DFT results

Calculations on monoclinic lanthanum rhodium oxide (La4RhO7) [C2/m, monoclinic] with r²SCAN yield a C46 of -20.8 GPa.
With r²SCAN, we obtain for orthorhombic Sc-Co-Cu-In compound Sc2CoCuIn4 [Amm2, orthorhombic] a C44 of 36.5 GPa, a C55 of 56.0 GPa and a C66 of 80.1 GPa.
Calculations on orthorhombic ruthenium aluminum silicide (Ru6Al5Si) [Cmmm, orthorhombic] with r²SCAN yield a C44 of 135 GPa, a C55 of 134 GPa and a C66 of 109 GPa.
Calculations on YbAgSn [P-6m2] with r²SCAN yield a C11 of 134 GPa, a C12 of 58.7 GPa, a C13 of 29.5 GPa, a C33 of 81.7 GPa and a C44 of 37.3 GPa.
With r²SCAN, we obtain for monoclinic Y6PdSe3S2 [C2/m, monoclinic] a C46 of -9.2 GPa.
Calculations on monoclinic La4Sb2AsSe [P2/m, monoclinic] with r2SCAN+rVV10 yield a C46 of 20.1 GPa.
With r²SCAN, we obtain for Ti6Zn2CN [Fm-3m] a C11 of 352 GPa, a C12 of 74.5 GPa and a C44 of 95.5 GPa.
Calculations on SrNb2O6 [Pbam] with r²SCAN yield a C11 of 189 GPa, a C12 of 112 GPa, a C13 of 113 GPa, a C22 of 128 GPa, a C23 of 60.5 GPa and a C33 of 352 GPa.
With r²SCAN, we obtain for Co3GaC [Pm-3m] a C11 of 421 GPa, a C12 of 120 GPa and a C44 of 88.5 GPa.
With r²SCAN, we obtain for monoclinic Sc6SiAs2S3 [C2/m, monoclinic] a C44 of 85.4 GPa, a C55 of 56.6 GPa, a C66 of 55.4 GPa, a C15 of 13.6 GPa, a C25 of -7.0 GPa and a C35 of -6.2 GPa.
With r²SCAN, we obtain for monoclinic Sc-Zr compound Sc2Zr [C2/m, monoclinic] a C11 of 116 GPa, a C12 of 37.1 GPa, a C13 of 41.8 GPa, a C22 of 130 GPa, a C23 of 42.3 GPa and a C33 of 124 GPa.
With r²SCAN, we obtain for hexagonal Tm-Ir-Sn compound TmIrSn [P-62m, hexagonal] a C11 of 213 GPa, a C12 of 98.9 GPa, a C13 of 117 GPa, a C33 of 144 GPa and a C44 of 63.7 GPa.
With r2SCAN+U, we obtain for layered LiFe(SO4)(OH) a C46 of 4.0 GPa.
Calculations on monoclinic Ge(SO4)2 (germanium(IV) sulfate) [C2/m, monoclinic] with r2SCAN+rVV10 yield a C46 of -2.3 GPa.
With r²SCAN, we obtain for hexagonal La-Au-Al compound La4Au9Al13 [P-6m2, hexagonal] a C11 of 163 GPa, a C12 of 84.6 GPa, a C13 of 77.0 GPa, a C33 of 169 GPa and a C44 of 57.8 GPa.
With r²SCAN, we obtain for tetragonal yttrium selenide (Y4Se7) [P-42m, tetragonal] a C11 of 130 GPa, a C12 of 46.6 GPa, a C13 of 47.0 GPa, a C33 of 141 GPa, a C44 of 36.9 GPa and a C66 of 44.0 GPa.
With r²SCAN, we obtain for tetragonal Nb5Ge2Sb [I4/mcm, tetragonal] a C11 of 337 GPa, a C12 of 107 GPa, a C13 of 116 GPa, a C33 of 298 GPa, a C44 of 91.4 GPa and a C66 of 88.4 GPa.
Calculations on rhombohedral Sm4Ge3S12 [R3c, rhombohedral] with r²SCAN yield a C11 of 70.5 GPa, a C12 of 56.1 GPa, a C13 of 39.7 GPa, a C33 of 105 GPa, a C44 of 22.3 GPa and a C14 of 6.8 GPa.
Calculations on Sr2AgAu [P21/m] with r²SCAN yield a C11 of 55.4 GPa, a C12 of 27.7 GPa, a C13 of 23.2 GPa, a C22 of 60.3 GPa, a C23 of 29.7 GPa and a C33 of 51.9 GPa.
Calculations on orthorhombic Hf-Nb-In compound Hf3NbIn2 [Cmmm, orthorhombic] with r²SCAN yield a C44 of 75.7 GPa, a C55 of 94.2 GPa and a C66 of 32.1 GPa.
Calculations on triclinic C15H13KN2OS2 [P-1, triclinic] with r2SCAN+rVV10 yield a C45 of 1.8 GPa, a C46 of -0.7 GPa and a C56 of 0.2 GPa.
Calculations on orthorhombic zirconium palladium silicide (ZrPd2Si2) [Cmc21, orthorhombic] with r²SCAN yield a C44 of 66.4 GPa, a C55 of 79.0 GPa and a C66 of 86.1 GPa.
Calculations on Zn(NH3)CO3 [Pna21] with r2SCAN+rVV10 yield a C11 of 39.3 GPa, a C12 of 18.5 GPa, a C13 of 14.5 GPa, a C22 of 61.0 GPa, a C23 of 28.8 GPa and a C33 of 27.4 GPa.
With r²SCAN, we obtain for orthorhombic scandium tantalum iridium antimonide (ScTaIr2Sb2) [Pmn21, orthorhombic] a C44 of 81.0 GPa, a C55 of 79.2 GPa and a C66 of 66.3 GPa.